clean Si(100) surface with the p(2×2) buckled-dimer reconstruction, one impact of a neutral 25 eV Xe atom, 0° off normal, aimed 0.1 Å from the uppermost Si, initial line of flight 0.10 Å from top Si and 1.82 Å from Si at depth 1.4 Å, T_sub = 0 K
functional: r2SCAN molecular dynamics
remark: the slab is thin for this impact; one trajectory, not a mean
maximum depth d_max of Xe below the topmost host atom (negative above it): 2.11 Å

hydrogen-covered InN(000-1), reaction NH2(g) + H* → NH3(g) (abstraction by a radical) at a surface N atom, 0.75 ML H coverage, 1.30 nm² surface cell
functional: r2SCAN+rVV10
remark: not checked against measurements
adsorption energy before reaction (negative if bound): -0.68 eV
energy of the separated products relative to the separated reactants: -0.11 eV
reaction energy from separated reactants to adsorbed products, before desorption: -0.56 eV
desorption energy E_des (gaseous product): 0.45 eV

clean AlAs (110), neutral O atom on As's site, 1.36 nm² supercell
functional: r2SCAN+rVV10
remark: the dopant has lost some of that site's bonds
mean O-host bond distance (O in the 6th atomic layer): 1.90 Å

Cl diffusion along the Σ9 (114)[1-10] symmetric tilt grain boundary in fcc Cu
functional: RPBE
remark: the same calculation in r2SCAN missed its lab check; may depend on the cell's width
activation energy difference relative to bulk diffusion, along the easiest direction: -0.31 eV
activation energy in the easiest direction minus the bulk value, plus the segregation energy: -0.80 eV

elementary step H2O(ads) + F(ads) → HF(ads) + OH(ads) on θ-CuAl2(101) (Al/Cu termination)
functional: optB88-vdW//rev-vdW-DF2
remark: the same calculation in rev-vdW-DF2 missed its lab check; a lower minimum lies just before the saddle
ETS − EIS, with the reactants adsorbed separately as the initial state: 0.70 eV

interstitial F diffusion along the Σ3 (112)[1-10] symmetric tilt boundary of CsCl-type RhAl
functional: RPBE
remark: not checked against measurements
segregation energy relative to the same defect in bulk RhAl (negative = favourable): -1.36 eV

gaseous TiH(iPr)2, name: hydridodiisopropyltitanium
functional: ωB97M-V//ωB97X-D3(BJ)
remark: not checked against measurements
adiabatic EA (anion rearranges during geometry optimization): 0.63 eV

bare Co(0001) substrate, ordered monolayer of the carboxylic acid C7HF5O2 (R-COOH → RCOO* + ½ H2, R = pentafluorophenyl), 2.72 molecules/nm², 1 per cell
functional: rev-vdW-DF2
remark: not checked against measurements
energy change per molecule on reaction of the gas with the uncoated surface (negative if energy is released): -1.29 eV
areal reaction energy ΔE/A (uncoated surface and gas as reference, ΔE < 0 favorable): -3.5 eV/nm²
φ (uncoated substrate): 5.23 eV

S-substituted anatase TiO2 (1 S on O sites per 16 formula units), stress-free, space group P1, the ideal anatase cell's axes a ≤ b
functional: PBEsol on r2SCAN+rVV10 geometries
remark: this method missed its lab check; functionals give different space groups
ε∞,aa: 6.90
electronic dielectric constant ε∞ along b: 7.27
clamped-ion dielectric constant in the c direction: 6.52

HfSiO4 [I41/amd, tetragonal], Ta incorporated on the Si sublattice
functional: DD-RSH-CAM
remark: spin-orbit coupling matters here, and is left out; less sure for a partly filled d or f shell; this method missed its lab check
transition level ε(+1/0) measured from the VBM: 6.24 eV
transition level ε(+1/0) measured down from the CBM: 2.65 eV
transition level ε(0/-1) measured from the VBM: 7.46 eV
transition level ε(0/-1) measured down from the CBM: 1.43 eV
transition level ε(-1/-4) measured from the VBM: 7.55 eV
transition level ε(-1/-4) measured down from the CBM: 1.34 eV

dehydroxylated α-quartz SiO2(0001) with a siloxane-bridge termination, band of the antisymmetric Si-O stretch of O bonded to two Si (one mode per cell) at the reacting site after the step SiMe3(NMe2) → SiMe3* + NMe2*, 1.4 nm² surface cell
functional: GGA-PBEsol
remark: such values missed their lab check in r2SCAN+rVV10; the product may have lower forms
band position (harmonic approximation): 1062 cm-1

Si2CN4 [Aea2, orthorhombic], Li incorporated on the Si sublattice
functional: r²SCAN
remark: this charge state isn't settled
Q_Bader(Li), q = +3: 0.91 e
Q_Bader(Li), q = -1: 0.88 e
Q_Bader(Li), q = -3: 0.88 e

amorphous gallium zinc oxide with an atomic Ga:Zn ratio of 5:1, O atom (bonded to 3 Ga; 2.89 Å from the defect) at an O vacancy holding one H (charge -1; as H on metal; the missing O was bonded to 3 Ga and 1 Zn; nearest metals Ga at 1.6 Å, Ga at 1.7 Å, Ga at 2.3 Å, Zn at 2.6 Å and Ga at 3.4 Å)
functional: HSE06 on r2SCAN geometries
remark: such values missed their lab check; a learned potential made the glass; metals trap two of the electrons
¹⁷O quadrupole coupling C_Q (eQV_zz/h): 4.10 MHz

adjacent Mn_W–O_Se complex in free-standing monolayer 2H-WSe2
functional: rev-vdW-DF2
remark: its spin or shape changed in this method; not checked against measurements
formation energy when neutral (from α-Mn, O2 gas, bcc W and solid Se): -0.44 eV

atomic Rh adsorbed on Si-terminated MnP-type RhSi(011) (axes b < a < c) precovered with 2.5 Cl per nm², supercell area of 1.58 nm²
functional: rev-vdW-DF2
nearest-neighbour Rh_ads–Si_surf distance: 2.23 Å
shortest bond from adsorbate Rh to surface Rh: 2.65 Å

hydroxylated anatase TiO2(001), with 4.7 terminal OH per nm², F atom (bonded to Xe; accepting an H bond from O) of intact adsorbed XeF2, coverage 0.78 per nm²
functional: PBEsol ΔSCF on r2SCAN+rVV10 geometries
remark: not checked against measurements; the real surface's full reconstruction is left out; at best metastable, as a reacted form is lower; less sure, as electrons probably drifted into a level that the hole pulls down
F 1s binding energy minus that of F bonded to Xe in gaseous XeF2: -0.86 eV